Computed values

| crystal | case | method | remark | result |
|---|---|---|---|---|
| a-In–Ga–Zn–O with cation ratio In:Ga:Zn = 3:1:1 | O vacancy (charge +1; the missing O was bonded to 2 In and 1 Zn; nearest metals In at 1.5 Å, In at 2.5 Å, Zn at 2.7 Å, Ga at 3.2 Å and In at 3.5 Å) | r2SCAN | not checked against measurements; a learned potential made the glass; this form is never the stable one in HSE06 | standard deviation of the whole ESR pattern from In, Ga and H hyperfine splittings 656.6 mT; standard deviation of the whole ESR pattern from In, Ga and H hyperfine splittings (without the nucleus that adds most) 15.2 mT; participation ratio of the spin (as a share of a cell of about 170 atoms) 0.027 |
| amorphous indium zinc oxide with an atomic In:Zn ratio of 1:3 | O atom (neighbours Zn at 1.91 Å (which has 3 O), Zn at 2.06 Å (5 O), Zn at 2.13 Å (5 O), In at 2.16 Å (5 O)), defect-free, melt-quenched sample 4, broadened by 1 eV, energy scale aligned to the experimental peak of ZnO | r²SCAN with half a core hole | such values missed their lab check; a learned potential made the glass | onset of the O K-edge absorption (where the cross-section reaches 0.25 Mb) 531.66 eV; centroid of the O K-edge absorption (over 528 to 548 eV) 538.43 eV; peak energy of the O K-edge absorption (1st of 3 peaks) 533.4 eV; peak energy of the O K-edge absorption (2nd of 3 peaks) 535.6 eV; peak energy of the O K-edge absorption (3rd of 3 peaks) 537.4 eV |
| low-density non-crystalline InGaZnO₄ (mass density 5.24 g/cm³) | In atom (bonded to 5 O; to 4 O without the defect; 3.27 Å from the defect) at an O vacancy holding one H (charge +1; as H on metal; the missing O was bonded to 1 In, 1 Ga and 1 Zn; nearest metals Ga at 1.5 Å, Zn at 2.4 Å, In at 3.3 Å, Zn at 3.4 Å and Zn at 3.4 Å) | LAK on r²SCAN geometries | such values missed their lab check, which had only other elements; a learned potential made the glass | quadrupole coupling C_Q of ¹¹⁵In 257 MHz |
| Cl atom loss from gaseous GeFCl₂ to form GeFCl | - | PBE0-D3(BJ)//ωB97X-D3(BJ) | not checked against measurements | bond dissociation energy at 0 K 1.91 eV |
| 1,3-dimethylimidazol-2-ylidene adsorbed on β-Si3N4(0001) with 6.0 F and 6.0 NH per nm² | non-dissociative adsorption, θ = 0.67 nm⁻² | r²SCAN+rVV10 | - | shortest nonbonded distance from adsorbate C to surface H 2.12 Å |
| Cl/Si(001)-(2×1), Cl-covered everywhere but the reaction site | reaction SiH2I2(g) → SiH2I* + I* (dissociative adsorption) at the two atoms of one dimer (bare Si and bare Si), 2.36 nm² simulation cell | HSE06-D3(BJ)//r²SCAN+rVV10 | r2SCAN+rVV10 missed its lab check on barriers | activation barrier (from the adsorbed state) 0.04 eV; transition-state energy (relative to the separated reactants) -1.20 eV; reverse barrier 1.61 eV |
| gaseous Te(SH)2 | name: bis(sulfanyl)tellurium | PBE0-D3(BJ)//ωB97X-D3(BJ) | not checked against measurements | vertical ionization energy 8.74 eV; adiabatic ionization energy 8.23 eV; adiabatic electron affinity 1.46 eV; anion vertical detachment energy 2.63 eV |
| the reaction Rh(cod)(Cp)* → Rh(cyclo[CCHCHCHCH])(cod)* + H* on Rh(211) | cod: 1,5-cyclooctadiene | r²SCAN+rVV10//rev-vdW-DF2 | the same calculation in rev-vdW-DF2 missed its lab check; the slab's lower magnetic state isn't used | activation barrier from the adsorbed reactant 0.38 eV; energy of the transition state relative to the gas-phase reactant -3.38 eV |
| a-In–Ga–Zn–O with cation ratio In:Ga:Zn = 2:2:1 | In atom (bonded to 6 O; to 5 O without the defect; 3.30 Å from the defect) at interstitial H (charge -1; as H on metal; nearest metals Zn at 1.9 Å, In at 1.9 Å, In at 2.1 Å, In at 3.2 Å and In at 3.3 Å) | LAK on r²SCAN geometries | such values missed their lab check, which had only other elements; a learned potential made the glass; usually not the lowest form at this charge | quadrupole coupling C_Q of ¹¹⁵In -159 MHz |
| one Nb atom on a free-standing GaS monolayer missing one S atom from its upper face | binding site reached from above the sheet | r²SCAN+rVV10 | this method missed its lab check; the atom pulls one of the sheet's from its place | height above the sheet's mid-plane 2.85 Å |
| the aqueous cleavage of the Si-O bond of Si(OH)3-OSi(OH)F2 (a cluster model of SiO2) by water (helped by H3PO4) | 3 further explicit waters, etchant at 1 mol/L, associative path | ωB97M-V/SMD//B3LYP-D4 | this method missed its lab check; in ωB97M-V/SMD it lies below a neighboring minimum, so is no barrier from that side | Gibbs energy of the first transition state relative to the separated reactants (Si-O forms, 25 °C) 38.2 kJ/mol; Gibbs energy of the second transition state relative to the separated reactants (H transfer, 25 °C) 72.1 kJ/mol; Gibbs energy of the third transition state relative to the separated reactants (Si-O breaks and H transfer, 25 °C) 66.0 kJ/mol |
| a Si dangling bond (backed by two Si and one O) near the interface of Al2O3 on Si(001) | 0.6 Å into the Si from interface 1, the upper (001) face of Si against Al2O3, total charge 0, reaction: Si• + H2 → Si-H + H | HSE06 | one path at one site in one model; the released atom ends up bonded, not free; may include a change elsewhere in the stack; this method missed its lab check | forward barrier 0.88 eV |